Simulation summary

Crystal & Space group & Case & Functional & Remark & Conduction band minimum below the vacuum level [eV] & experiment \\
\hline
(100) Ag2Se surface & Cmcm & 6.8 Å film & LAK & - & 4.0 & - \\
(110) zinc-blende AlAs surface & F-43m & 16.2 Å film & r2SCAN & - & 4.3 & AlAs (zincblende, F-43m): electron affinity = 3.5 eV (298 K) \\
ordered SnMg0.5Cd0.5O2 & - & ultrathin sheet & PBE & doubtful & 3.5 & - \\
(100) ferroelectric NaNO2 surface & - & 5.3 Å film & PBEsol & - & 3.0 & - \\